Co (0001), bare, bis(ethylcyclopentadienyl)ruthenium adsorbed on a full inhibitor layer of acetic acid (bound by AcOH → C2H3O2* + ½ H2; 6.8 per nm²), less one molecule per cell,, surface cell area 1.47 nm², p = 10 Pa; transition-state theory on r2SCAN+rVV10 (remark: not checked against measurements; with estimated vibrations); log10 of the equilibrium fractional coverage by the intact molecule, ignoring reactions (250 °C): -11.6
gas-phase ligand exchange TiCpCl3 + AlH3 → TiHCpCl2 + AlH2Cl; PBE0-D3(BJ)//ωB97X-D3(BJ) (remark: not checked against measurements); transition-state enthalpy at 298 K (relative to the separated reactants, singlet path, step 2 of 2): -78.1 kJ/mol